{"compound": "LiCrSe2", "system": "(11-20) surface slab, about 7 Å thick ({110} on the underlying cubic axes), with K for the outermost Li", "method": "HSEsol", "calculated Eg [eV]": 0.00}